Computed values

| formula | symmetry | system | method | result |
|---|---|---|---|---|
| Zr3Si | P42/n | (210) surface | r2SCAN+rVV10 | vacuum work function 3.69 eV |
| AlLa3 | Pm-3m | (211) surface | DFT (r2SCAN) | E_surf 0.89 J m⁻² |
| Er3HfN4 | Cmmm | - | DFT (r2SCAN) | enthalpy of formation -2.08 eV/atom |
| 2H-GaAgO2 | - | - | r2SCAN+rVV10 | crystal density 7.35 g/cm3; energy relative to competing phases -67 meV per atom; energy of cohesion 4.44 eV/atom |
| Rh2Ge | Pnma | (001) surface | DFT (r2SCAN) | vacuum work function 4.64 eV |
| Sn2Mn3Cu3Li4O16 | C2/m | neutral vacancy on the oxygen sublattice, μ_O at the O-rich limit | DFT (r2SCAN) | defect formation energy 1.62 eV |
| Cd4Ag8Si4TeS15 | Cm | - | r2SCANh | enthalpy of formation -0.57 eV/atom |
| V10Ca3O25 | P1 | - | r2SCAN+U | volume 12.6 A^3/atom |
| MoMg2O4 | P4122 | (110) surface | r2SCAN+U | E_surf 1.36 J m⁻² |
| niningerite (MgS) | - | - | r2SCAN+U, scaled to measurement | Mn²⁺ emission energy (r2SCAN+U) 1.89 eV |
| Mg2BaS3 | C2/m | - | r2SCAN+rVV10 | volume 22.2 A^3/atom |
| BeY4S2 | Cmcm | - | DFT (r2SCAN) | volume 23.5 A^3/atom |